| formula | system | functional | remark | ΔE‡ relative to the adsorbed state [eV] | saddle-point energy relative to the separated reactants [eV] | activation energy of the reverse reaction, measured from the adsorbed products [eV] |
|---|---|---|---|---|---|---|
| (101) surface of α-cristobalite SiO2 bearing 2.4 trimethylsiloxy and 2.4 OH groups per nm² | etch step (*O)Si(CH3)3 + H2O(g) → *OH + Si(CH3)3(OH)(g) (H2O breaking the last Si-O back bond), 1.63 nm² cell | ωB97M-V//r2SCAN+rVV10 with a CCSD(T) cluster correction | r2SCAN+rVV10 missed its lab check on barriers; a higher saddle may lie on the way | 1.91 | 1.16 | 1.76 |